We ran r2SCAN+rVV10 with HSE06 band edges on carbon at the arsenic position (C_As) in Ca6Bi2AsP (P21/c) and found that its PL band width W(300 K) for electron capture by the 0 state is 0.31 eV. We ran r2SCAN with HSE06 band edges on lithium at the beryllium position (Li_Be) in SrBe3O4 (P-62c) (Wyckoff position 4f (1/3, 2/3, 0.57)) (remark: further charges may be stable) and found that its N_unpaired (q = 0) is 1 and its N_unpaired (q = -1) is 0.00. We ran DFT-HSE06 on the (11-20) surface of CdZnTe2 (R3m) (ending in CdZnTe2 over CdZnTe2, from the bulk band edges) and found that its electron affinity χ is 3.88 eV. We ran DFT-HSE06 on the (001) surface of KPr(SO4)2 (P-1) (ending in O over SO and O, from the bulk band edges) (remark: 4f levels left out) and found that its electron affinity χ is 2.00 eV. We ran DFT-r2SCAN on the (110) surface of europium aluminium borate (C2) (O-terminated, with O, B and O beneath, from the bulk band edges) and found that its ionization energy is 7.49 eV. We ran r2SCAN+rVV10 on the (201) surface of C12H22CaO14 (C2) (ending in H (out of HO) over O, HO (out of H3O), H2C2, 2 H (out of H3O), HC2, O (out of HO) and O) and found that its energy of occupied surface states above the valence band maximum is 0.97 eV and its isotropic part of the surface stress tensor (positive for tension) is 0.2 N/m. We ran DFT-r2SCAN on the (210) surface of cubic LaTiO3 (Pm-3m) (ending in O (out of TiO2) over LaO) and found that its work function Φ is 2.50 eV. We ran DFT-r2SCAN on the (010) surface of Y5Ir2In4 (Pbam) (terminated by half a plane of Y, with In beneath) and found that its isotropic part of the surface stress tensor (positive for tension) is 0.8 N/m. We ran PBE0 on C on Si's site next to Mg on Si's site in α-quartz SiO2 (P3221) (remark: C_Si–Mg_Si can rearrange into a lower defect; the host may rearrange around Mg_Si(0)) and found that its pair binding energy (energy released on pairing) for (C_Si–Mg_Si)^0 from C_Si^0 + Mg_Si^0 is 1.53 eV. We ran DFT-HSE06 on a hydrogen interstitial defect (H_i) in BaSr2O3 (Immm) and found that its (-/+) thermodynamic transition level above the valence band edge is 2.89 eV and its (-/+) thermodynamic transition level below the conduction band edge is 1.04 eV. We ran r2SCAN with HSE06 band edges on nitrogen at the oxygen position (N_O) in AgBi3O2(PO4)2 (P1) (1a site (0.21, 0.51, 0.73), in equilibrium with the host's decomposition products) (remark: further charges may be stable) and found that its formation energy in the 0 charge state with the Fermi level at the valence band maximum is 4.69 eV and its formation energy in the -1 charge state with the Fermi level at the valence band maximum is 5.91 eV. When P on Te's site next to a vacancy of Te in ZnTe (F-43m) is calculated with DFT-HSE06 (remark: the host may rearrange around P_Te–v_Te(-1); P_Te–v_Te can rearrange into a lower defect; shallow levels aren't counted), the lower limit of the stable charge-state range is -1 e.